{"compound": "reaction CpH* → (Cp)* + H* on Rh(111) precovered with 7.9 CO per nm²", "system": "1.01 nm² cell", "method": "RPBE//rev-vdW-DF2", "remark": "any barrier to entering the layer is left out", "apparent activation barrier, referenced to the gas-phase reactant [eV]": 0.79}